First-principles data

Calculations on the (110) facet of InDy2Ge2 in P4/mbm with DFT-r2SCAN yield an electron work function of 3.56 eV.
With DFT-r2SCAN, we obtain for the (20-25) surface of Zr6ON in R-3 an electron work function of 3.20 eV.
Calculations on the (100) facet of α-Bi2Pd in C2/m with DFT-r2SCAN yield an electron work function of 4.07 eV.
With DFT-r2SCAN, we obtain for the (001) facet of WZrSi in Pnma an electron work function of 4.15 eV.
Calculations on the (0001) facet of Ti2AsTe2 in R-3m with r2SCAN+rVV10 yield an electron work function of 5.03 eV.
With DFT-r2SCAN, we obtain for the (010) facet of Ni5Fe7 in Cmmm an electron work function of 4.42 eV.
Calculations on the (211) surface of Eu2VO4 in I4/mmm with DFT-r2SCAN yield an electron work function of 2.41 eV.
Calculations on the (130) facet of Zr4GeN2 in Cmcm with DFT-r2SCAN yield an electron work function of 3.52 eV.